Simulation summary

Calculations on MoPt$_3$Zn$_2$ (P4/mmm, No. 123) with HSEsol yield a density of states within about 0.4 eV of the Fermi level of 0.338 states/eV per atom. Calculations on Ta2VCu (P42/mmc) with r2SCAN+D3(BJ) yield a density of states within about 0.4 eV of the Fermi level of 0.957 states/eV per atom, a spin polarisation near the Fermi level of 15.80 % and a largest spin moment on one atom of 0.909 μB. Calculations on CaZr$_2$Ir$_2$ (Fmmm, No. 69) with r2SCAN+SOC yield a density of states within about 0.4 eV of the Fermi level of 0.613 states/eV per atom. Calculations on NbVS$_5$ (Pnma, No. 62) with GGA-PBEsol yield a density of states within about 0.4 eV of the Fermi level of 0.407 states/eV per atom. Calculations on Hf2SiGe (Pmn21) with HSE06 hybrid DFT yield a density of states within about 0.4 eV of the Fermi level of 0.194 states/eV per atom, a shear modulus (Hill average) of 88.12 GPa, a Young's modulus (Hill average) of 220.9 GPa, a highest zone-centre vibration of the computed cell of 357.2 cm⁻¹, an energy of mixing from HfSi and HfGe in the Pnma structure of 10.08 meV/atom and a Poisson's ratio (Hill average) of 0.254. With vdW-DF2, we obtain for Ni$_6$Ga$_4$AlSi (I4/mmm, No. 139) a density of states within about 0.4 eV of the Fermi level of 0.393 states/eV per atom. Calculations on Pt$_3$Al (I4/mcm, No. 140) with WC yield a density of states within about 0.4 eV of the Fermi level of 0.546 states/eV per atom. With DFT-LDA, we obtain for TiSe$_2$ (Fd$\bar{3}$m, No. 227) (keeping the TiS$_2$ lattice) a density of states within about 0.4 eV of the Fermi level of 0.328 states/eV per atom. With DFT-LDA, we obtain for Ba$_2$AuAgAs$_2$ (Amm2, No. 38) a density of states within about 0.4 eV of the Fermi level of 0.089 states/eV per atom. Calculations on Ca$_2$IrPdZn (Cm, No. 8) with LAK yield a density of states within about 0.4 eV of the Fermi level of 0.351 states/eV per atom. Calculations on Hf8CuRuRh2 (I4/mmm) with r2SCAN+SOC yield a density of states within about 0.4 eV of the Fermi level of 0.705 states/eV per atom. With r2SCAN+D3(BJ)+SOC, we obtain for Ga$_6$N$_3$PAs$_2$ (P31m, No. 157) a density of states within about 0.4 eV of the Fermi level of 0.085 states/eV per atom. Calculations on PdAu (R$\bar{3}$m, No. 166) with GGA-PBEsol yield a density of states within about 0.4 eV of the Fermi level of 0.852 states/eV per atom and a highest zone-centre vibration of the computed cell of 199.8 cm⁻¹. With r2SCAN meta-GGA, we obtain for Ru$_{10}$SiGe (C2/m, No. 12) a density of states within about 0.4 eV of the Fermi level of 1.010 states/eV per atom and a highest zone-centre vibration of the computed cell of 258.3 cm⁻¹. Calculations on Hf$_2$ZrTi$_3$N$_6$ (C2/m, No. 12) (uniaxial strain ε = -1.6% along [100]) with rev-vdW-DF2 yield a density of states within about 0.4 eV of the Fermi level of 0.394 states/eV per atom. Calculations on BaSi$_2$ (P6$_3$/mmc, No. 194) (keeping the SrSi$_2$ lattice) with r2SCAN meta-GGA yield a density of states within about 0.4 eV of the Fermi level of 0.309 states/eV per atom, a Drude plasma energy (mean over directions) of 3.957 eV, a Drude plasma energy (in the basal plane) of 4.121 eV, a Drude plasma energy (along c) of 3.605 eV, a resistivity times mean free path, ρλ (mean over directions) of 22.21 10⁻¹⁶ Ω m² and a resistivity times mean free path, ρλ (in the basal plane) of 21.15 10⁻¹⁶ Ω m². Calculations on Nb3ZrTi2N6 (P4/mmm) with r2SCAN+SOC yield a density of states within about 0.4 eV of the Fermi level of 0.451 states/eV per atom. Calculations on HfZrCr$_4$ (F$\bar{4}$3m, No. 216) with HSE06 hybrid DFT yield a density of states within about 0.4 eV of the Fermi level of 0.499 states/eV per atom. With SOGGA, we obtain for RhPdNi$_2$Ge$_2$ (P4mm, No. 99) a density of states within about 0.4 eV of the Fermi level of 0.429 states/eV per atom. With GGA-PBEsol, we obtain for GdYIr$_3$Ga (R3m, No. 160) a density of states within about 0.4 eV of the Fermi level of 0.637 states/eV per atom, a spin polarisation near the Fermi level of -0.37 %, a highest zone-centre vibration of the computed cell of 278.0 cm⁻¹, a largest spin moment on one atom of 6.970 μB and an energy of mixing from Y2Ir3Ga and Gd2Ir3Ga in the R-3m structure of 1.493 meV/atom. Calculations on Rh$_2$CuAl$_3$ (P4/mmm, No. 123) with HSEsol yield a density of states within about 0.4 eV of the Fermi level of 0.180 states/eV per atom. Calculations on Ag3Sb (Pmmn) with TASK yield a density of states within about 0.4 eV of the Fermi level of 0.179 states/eV per atom. Calculations on LaYNi2 (Pm) with HSEsol yield a density of states within about 0.4 eV of the Fermi level of 0.534 states/eV per atom and an energy of mixing from LaNi and YNi in the Cmcm structure of 5.116 meV/atom. Calculations on HfTaPt4 (Cmmm) with GGA-PBEsol yield a density of states within about 0.4 eV of the Fermi level of 0.403 states/eV per atom and a highest zone-centre vibration of the computed cell of 175.3 cm⁻¹.